Simulation summary

According to DFT (LDA), Cd3Zn3TeS2Se3 (10-10) in P31m, No. 157 (18.9-Å-thick slab) has a computed bandgap energy of 1.3 eV. According to DFT-PBE, Sc2Ni2In (100) in P4/mbm, No. 127 (7.1-Å-thick slab) has a computed bandgap energy of 0.0 eV. As measured, KTaO3 (Pm-3m) has a band gap of 3.5 eV (perovskite, approximate). At the HSE06@PBE level, KTaO3 (potassium tantalate) in Pm-3m, No. 221 shows a computed bandgap energy of 3.9 eV. At the HSE03 level, BeZn3S3Se (11-20) in P3m1, No. 156 (5.6-Å-thick slab) shows a computed bandgap energy of 3.5 eV.